Within DFT-r2SCAN, Ta self-diffusion along the Σ7 (321)[-111] symmetric tilt grain boundary in bcc Ta (remark: this method missed its lab check) is found to have a formation energy of the Ta vacancy of 1.50 eV.